DFT results

- In4N2PAs [P3m1], neutral vacancy on the N sublattice (VN) (site 2 of 2), 32-atom host supercell: hybrid DFT (HSE06) density of states within about 0.4 eV of the Fermi level 0.124 states/eV per atom
- Zr2FePd9 [P4/mmm], neutral vacancy on the Pd sublattice (VPd) (site 2 of 4), 24-atom host supercell: DFT (r2SCAN) density of states within about 0.4 eV of the Fermi level 0.337 states/eV per atom, spin polarisation near the Fermi level -24.98 %, net spin moment of the cell 8.746 μB, largest spin moment on one atom 3.676 μB
- HfTa3Si2 [Fmm2]: DFT-PBEsol density of states within about 0.4 eV of the Fermi level 0.563 states/eV per atom
- Ti2CuSn [P4/mmm]: DFT-PBEsol density of states within about 0.4 eV of the Fermi level 1.010 states/eV per atom
- Ba5V5O14 [P-3m1], substitutional Y on the vanadium site (Y_V) (site 1 of 3), 1 of 5 replaced: MS-B86bl density of states within about 0.4 eV of the Fermi level 0.208 states/eV per atom, spin polarisation near the Fermi level 99.60 %, net spin moment of the cell 5.001 μB, largest spin moment on one atom 1.845 μB
- Co2AlGe2 [P-3m1]: DFT (r2SCAN) density of states within about 0.4 eV of the Fermi level 0.406 states/eV per atom
- LaNi6Ge4 [P-6m2]: hybrid DFT (HSE06) density of states within about 0.4 eV of the Fermi level 0.443 states/eV per atom
- Ti6PdBi [Pm-3], neutral Bi vacancy, 32-atom cell: DFT-PBEsol density of states within about 0.4 eV of the Fermi level 1.258 states/eV per atom
- NbSiSe [P4/nmm], neutral Se vacancy, 48-atom cell: r2SCAN+SOC density of states within about 0.4 eV of the Fermi level 0.407 states/eV per atom
- Zr2Ir2CoNiAl2 [P-4m2]: DFT-PBEsol density of states within about 0.4 eV of the Fermi level 0.561 states/eV per atom, spin polarisation near the Fermi level 12.15 %, largest spin moment on one atom 1.047 μB, magnetocrystalline anisotropy (positive for an easy axis) 0.003 meV/atom, magnetocrystalline anisotropy per volume (positive for an easy axis) 0.036 MJ/m³, orbital moment of the most magnetic element 0.022 μB
- Hf3Zr2Ti2N7 [C2/m]: DFT-PBEsol density of states within about 0.4 eV of the Fermi level 0.381 states/eV per atom
- Zr4O [Pm-3m], substitutional C on the O site (CO), 1 of 7 replaced: DFT (r2SCAN) density of states within about 0.4 eV of the Fermi level 0.755 states/eV per atom
- Ta2CoAl3 [P63/mmc], neutral Co vacancy, 36-atom cell: hybrid DFT (HSE06) density of states within about 0.4 eV of the Fermi level 0.510 states/eV per atom
- Hf8CN4 [R-3m], substitutional S on the N site (SN) (site 2 of 2), 1 of 8 replaced: r2SCAN+D3(BJ)-ATM density of states within about 0.4 eV of the Fermi level 0.427 states/eV per atom
- Ba2S [P4/nmm], neutral N interstitial, 24-atom cell: DFT (r2SCAN) density of states within about 0.4 eV of the Fermi level 0.689 states/eV per atom
- Ta2WMo [F-43m], neutral vacancy on the Mo sublattice (VMo), 32-atom host supercell: DFT (r2SCAN) density of states within about 0.4 eV of the Fermi level 0.783 states/eV per atom
- HfAu5Zn4 [P4/mmm], substitutional Hg on the Zn site (HgZn) (site 1 of 2), 1 of 16 replaced: r2SCAN+D3(BJ)-ATM density of states within about 0.4 eV of the Fermi level 0.366 states/eV per atom
- A15 Nb3Ir, substitutional Ag on the Ir site (AgIr), 1 of 8 replaced: LDA (VWN) density of states within about 0.4 eV of the Fermi level 0.844 states/eV per atom
- Pd2NiTe6 [P-31m]: r2SCAN+SOC density of states within about 0.4 eV of the Fermi level 0.479 states/eV per atom
- Hf3Pt2NiAl3 [P31m]: AM05 density of states within about 0.4 eV of the Fermi level 0.385 states/eV per atom
- Au13Ag3 [Amm2]: r2SCAN+SOC (remark: doubtful) density of states within about 0.4 eV of the Fermi level 0.268 states/eV per atom
- L12 Fe3Ga [Pm-3m], substitutional Hg on the Ga site (HgGa), 12.5% Hg-doped: r2SCAN+rVV10 density of states within about 0.4 eV of the Fermi level 0.498 states/eV per atom, spin polarisation near the Fermi level -48.94 %, net spin moment of the cell 58.99 μB, largest spin moment on one atom 2.651 μB
- Ti2V2C3N [R-3m], neutral vanadium-on-Ti antisite, 32-atom host supercell: DFT-PBEsol density of states within about 0.4 eV of the Fermi level 0.451 states/eV per atom
- Li3BaTa4O12 [Im-3], neutral vacancy on the Li sublattice (VLi), 40-atom host supercell: DFT (r2SCAN) (remark: doubtful: the average over energy may be far from the value at the Fermi level itself, and can even change the other way) density of states within about 0.4 eV of the Fermi level 0.107 states/eV per atom
- LaCeNi2Bi2 [P-4m2]: DFT-PBEsol (remark: doubtful) density of states within about 0.4 eV of the Fermi level 1.451 states/eV per atom, largest spin moment on one atom 0.684 μB
- ScZrCoGe2 [C2/m], neutral interstitial Zr (Zr_i), 30-atom host supercell: r2SCAN+rVV10 density of states within about 0.4 eV of the Fermi level 0.529 states/eV per atom
- Hf5Te4 [I4/m], substitutional La on the Hf site (LaHf) (13-fold site), 6.67% La-doped: r2SCAN+SOC density of states within about 0.4 eV of the Fermi level 0.606 states/eV per atom
- Ag2GaSnSe4 [I-4]: hybrid DFT (HSE06) density of states within about 0.4 eV of the Fermi level 0.299 states/eV per atom
- Sc5Sn3 [P63/mcm], neutral vacancy on the Sc sublattice (VSc) (15-fold site), 32-atom host supercell: DFT (r2SCAN) density of states within about 0.4 eV of the Fermi level 0.743 states/eV per atom
- NbV7Pd [Imm2]: DFT-PBEsol density of states within about 0.4 eV of the Fermi level 1.064 states/eV per atom, energy of mixing from Nb8Pd and V8Pd in the I4/mmm structure 14.99 meV/atom
- MnCr3Ga2 [Amm2]: DFT (r2SCAN) density of states within about 0.4 eV of the Fermi level 0.705 states/eV per atom, energy of mixing from Mn2Ga and Cr2Ga in the I4/mmm structure -12.94 meV/atom
- manganese(II) nitride [P4/mmm], substitutional Ti on the Mn site (TiMn) (5-fold site), 1 of 24 replaced: DFT (r2SCAN) density of states within about 0.4 eV of the Fermi level 0.337 states/eV per atom, spin polarisation near the Fermi level -7.54 %, net spin moment of the cell 3.224 μB, largest spin moment on one atom 3.633 μB